At the r2SCAN-L level, Y₂SiSe (R3̄m) shows a density of states within about 0.2 eV of the Fermi level of 0.179 states/eV per atom and a mean Fermi velocity of 4.684 10⁵ m/s.

According to AM05, YVIr₂Al (I4̄m2) has a density of states within about 0.2 eV of the Fermi level of 1.112 states/eV per atom.

At the DFT-LDA level, RePd₂PtO₆ (Cmmm) shows a density of states within about 0.2 eV of the Fermi level of 0.607 states/eV per atom.

According to r²SCAN, WMo₂ (P4/nmm) (remark: doubtful) has a density of states within about 0.2 eV of the Fermi level of 0.495 states/eV per atom.

According to r²SCAN, CuPt4 (I4/m) (-0.8% biaxial strain in the (001) plane) has a density of states within about 0.2 eV of the Fermi level of 1.175 states/eV per atom, an energy relative to the unstrained cell of 0.967 meV/atom and a mean in-plane stress, positive in tension of -1.514 GPa.

At the r²SCAN level, Sn₃Ge₅ (P4̄m2) shows a density of states within about 0.2 eV of the Fermi level of 0.028 states/eV per atom.

According to SCAN, WC-type TaAs has a density of states within about 0.2 eV of the Fermi level of 0.140 states/eV per atom.

At the r2SCAN+rVV10 level, hexagonal ZrO (+1.8% shear strain between [0001] and [1-100]) shows a density of states within about 0.2 eV of the Fermi level of 0.029 states/eV per atom, an energy relative to the unstrained cell of 1.852 meV/atom and a shear stress of 2.580 GPa.

At the GGA-PBEsol level, BaAl₃Si (I4mm) shows a density of states within about 0.2 eV of the Fermi level of 0.372 states/eV per atom, a shear modulus (Hill average) of 34.87 GPa, a Young's modulus (Hill average) of 87.54 GPa, an elastic constant C11 of 82.54 GPa, an elastic constant C12 of 38.11 GPa and an elastic constant C13 of 51.49 GPa.

At the HSE level, CaGa4 (I4/mmm) (on the lattice of BaGa4) shows a density of states within about 0.2 eV of the Fermi level of 0.214 states/eV per atom.

According to TPSS, Hf₃TaCN₃ (P3m1) has a density of states within about 0.2 eV of the Fermi level of 0.235 states/eV per atom.

According to vdW-DF-cx, La₂Pd₂SnAs (P6̄m2) has a density of states within about 0.2 eV of the Fermi level of 0.495 states/eV per atom.

At the LAK level, AlZr (P3̄m1) shows a density of states within about 0.2 eV of the Fermi level of 0.545 states/eV per atom and a mean Fermi velocity of 5.499 10⁵ m/s.

At the vdW-DF level, VCuNi (P-6m2) shows a density of states within about 0.2 eV of the Fermi level of 0.950 states/eV per atom and a mean Fermi velocity of 2.852 10⁵ m/s.

At the rVV10 level, HfSeTe (P3̄m1) shows a density of states within about 0.2 eV of the Fermi level of 0.251 states/eV per atom.

At the WC level, In₃Al₂N₄As (R3m) (-1% biaxial strain in the (10-10) plane) shows a density of states within about 0.2 eV of the Fermi level of 0.053 states/eV per atom.

According to r²SCAN, SnCSi (Imm2) (+2.4% biaxial strain in the (001) plane, other dimensions held) has a density of states within about 0.2 eV of the Fermi level of 0.162 states/eV per atom, an energy relative to the unstrained cell of 14.88 meV/atom and a mean in-plane stress, positive in tension of 5.502 GPa.

At the v2-sregTM level, CoCuIn₃ (P3m1) (+1% biaxial strain in the (11-20) plane) shows a density of states within about 0.2 eV of the Fermi level of 0.394 states/eV per atom.

At the optB88-vdW level, HfPt2Ni (P4/mmm) shows a density of states within about 0.2 eV of the Fermi level of 0.253 states/eV per atom and a mean Fermi velocity of 2.828 10⁵ m/s.

At the DFT-LDA level, ZrWIr6 (P-6m2) (on the lattice of TaWIr6) shows a density of states within about 0.2 eV of the Fermi level of 0.422 states/eV per atom.

According to r²SCAN, Au₃Sn (P6₃/mmc) has a density of states within about 0.2 eV of the Fermi level of 0.260 states/eV per atom.

At the DFT-LDA level, NbPd4 (I4/m) shows a density of states within about 0.2 eV of the Fermi level of 0.799 states/eV per atom.

According to HISS, TiVC (R-3m) has a density of states within about 0.2 eV of the Fermi level of 0.389 states/eV per atom.

According to r2SCAN+D3(BJ), Au2P2Se3S (P1) has a density of states within about 0.2 eV of the Fermi level of 0.094 states/eV per atom.